First-principles data

1. magnesium cadmium antimonide (MgCdSb4) (C2): r²SCAN+rVV10 volume 31.0 Å³/atom
2. Ti6Si2N (P-62m): DFT-PBEsol volume 13.6 Å³/atom
3. AlBe2PSe2 (Cmc21): hybrid DFT (HSE06) volume 18.3 Å³/atom
4. technetium iridium nitride (Tc2IrN) (P-6m2): DFT (r2SCAN) volume 11.9 Å³/atom
5. TiMgSc2B4N2 (R-3m): DFT (r2SCAN) volume 10.0 Å³/atom
6. titanium tin oxide (Ti3SnO7) (P21/m): r²SCANh volume 11.9 Å³/atom
7. zirconium titanium chloride (ZrTiCl2) (R3m): vdW-DF-cx volume 20.5 Å³/atom
8. SnIBr (Pnma): DFT (r2SCAN) volume 36.8 Å³/atom